With PET-OMat-S (machine-learned potential), we obtain for AlCuIr2 in P4/mmm an elastic stiffness c44 of 133.5 GPa, a Poisson's ratio (Voigt–Reuss–Hill average) of 0.313, a polycrystalline longitudinal sound velocity of 4.918 km/s, a transverse acoustic velocity vT in polycrystalline form of 2.564 km/s and a Debye temperature derived from elastic moduli of 359.5 K. With r²SCAN+rVV10, we obtain for α-stannous selenide (+2.25% shear strain between [100] and [001]) a calculated Eg of 0.87 eV. In the lab, SnSe (Pnma) shows a band gap of 0.92 eV (single crystal, grown by chemical vapour transport).